Simulation summary

ordered TaW1.5Mo0.5 [Cmmm, #65] / r2SCAN / mean interband ε2 from 800 to 2500 nm: 32
VCrIr2 [P4/mmm] / r2SCAN / mean Bader basin volume (V): 9.0 Å³ / mean Bader basin volume (Cr): 9.5 Å³ / mean Bader basin volume (Ir): 18.0 Å³
Ti2IrIn [P4/mmm] / r2SCAN / states at Fermi level with spin-orbit coupling: 0.83 per eV per atom
Pd6Zn5Sb [Cmmm, #65] / r2SCAN / unscreened plasma energy of free electrons: 5.28 eV / least unscreened plasma energy over polarisations: 4.84 eV / lowest plasmon: 11.95 eV / plasmonic quality −ε1/ε2 at 633 nm: 0.79 / sunlight absorbed by an opaque piece: 34 % / daylight through a 10 nm film: 42 %
Au2CuSi [Imm2, #44] / r2SCAN / formation energy: 0.02 eV/atom
Sc6AsN2S3 [C2/m, #12] / r2SCAN / elastic constant (C46): -6.9 GPa
Zr3Rh4Ge2Si2 [Immm, #71] / r2SCAN / mean interband ε2 from 800 to 2500 nm: 25
CsRuBr6 [F-43m, #216] / r²SCAN+rVV10 / distance to the next valence band of its spin: 0.00 eV
Ni9Al2As [P4/mmm] / r2SCAN / formation energy: -0.34 eV/atom
La3Zn2Ga9 [Immm, #71] / r2SCAN / width of hyperbolic range: 0.00 eV / mean interband ε2 from 800 to 2500 nm: 50
Sr3Rh2Ga [Pnma, #62] / r2SCAN / resistivity times mean free path along worst axis: 49.4 ×10⁻¹⁶ Ω m²
BaZnAs [C2/m, #12] / r²SCAN+rVV10 / plasma frequency: 0.46 eV / rms Fermi velocity: 2.18 ×10⁵ m/s / resistivity times mean free path: 550 ×10⁻¹⁶ Ω m² / lowest plasma frequency: 0.30 eV / highest plasma frequency: 0.58 eV / resistivity times mean free path along best axis: 377 ×10⁻¹⁶ Ω m²